Computed values

1. Heusler Co2MnGa (space group Fm-3m), Zn substituting for Ga (Zn_Ga), 1 out of 8: PBE (remark: doubtful) near-Fermi-level density of states (DOS, window half-width ≈ 0.4 eV) 0.689 states/eV per atom, degree of spin polarisation around E_F 54.10 %
2. MgAl3B8 (space group Pmmm), neutral Mg-on-Al antisite (Mg_Al) (site 2 of 2), 48 atoms/cell: PBE near-Fermi-level density of states (DOS, window half-width ≈ 0.4 eV) 0.090 states/eV per atom